Computed values

compound  symmetry  functional  N(E) within ~0.2 eV of E_F [states/eV per atom]  mean Fermi speed [10⁵ m/s]
orthorhombic TaW  Cmmm  DFT-LDA  0.670  6.993